{"formula": "clean W(110) surface", "case": "reaction AlMe2(OiPr) → AlC4H10O* + CH3* (AlMe2(OiPr) = isopropoxodimethylaluminium) at a full inhibitor layer of butanethiol (bound by BuSH → C4H9S* + ½ H2; 6.1 per nm²), less one molecule per cell,, supercell area of 1.48 nm²", "xc": "rev-vdW-DF2//r²SCAN+rVV10", "remark": "not checked against measurements; the inhibitors move aside, over an unknown barrier; the reference layer relaxed to a lower form", "reaction energy (from the separated reactants to the adsorbed products) [eV]": -0.24}